First-principles data

1. trigonal Au4Ga3Sn3 (P3m1, No. 156): r²SCAN states at Fermi level with spin-orbit coupling 0.33 per eV per atom
2. monoclinic IrPt2Ge4 (C2/m, No. 12): r²SCAN states at Fermi level with spin-orbit coupling 0.24 per eV per atom
3. tetragonal PdAuZn2 (P4/mmm, No. 123): r²SCAN states at Fermi level with spin-orbit coupling 0.32 per eV per atom
4. Sc3Hf4TiN8 (R-3m): r²SCAN states at Fermi level with spin-orbit coupling 0.26 per eV per atom, cohesive energy with spin-orbit coupling 6.99 eV/atom